Simulation summary

crystal, space group, system, theory, remark, result
Rh2PdSn, I4/mmm, "neutral Rh vacancy, 32-atom cell, from the pure elements", OFR2, doubtful: it includes the strain energy of another functional's geometry, defect formation energy 0.58 eV
HfCrAl4, Pmma, "Sc substituting for Hf, 12.5% Sc", DFT-r2SCAN, -, density of states within about 0.4 eV of the Fermi level 0.421 states/eV per atom; spin polarisation near the Fermi level -30.92 %; net spin moment of the cell 14.39 μB; largest spin moment on one atom 2.319 μB
Y3Zn, P4/mmm, "Cd substituting for Zn, 1 in 8", DFT-r2SCAN, -, lattice constant a 3.588 Å; lattice constant c 8.851 Å; mean distance from the doped site to its 8 nearest neighbours 3.155 Å; change in volume per atom 0.808 %
MgLa2HfO6, "P2_1/c, no. 14", "substitutional sulfur on the oxygen site (site 1 of 3), substituted fraction x = 1/24", r2SCAN+rVV10, doubtful: it includes the strain energy of another functional's geometry, substitution energy 4.05 eV
Hf2N2O, "C2/m, no. 12", "(100) face, film 17.7 angstroms in thickness", DFT-PBEsol, -, calculated smallest direct gap 2.032 eV
TaRu5Si4, P4/mmm, "(101) surface, 11.4 Å film", DFT-PBEsol, -, surface energy 3.04 J/m²
YTiCu3Pd3, "Pm, no. 6", -, DFT-PBEsol, -, density of states within about 0.4 eV of the Fermi level 0.564 states/eV per atom
LaVO4, I41/a, -, r2SCAN+D3(BJ)-ATM, -, energy of formation -3.29 eV per atom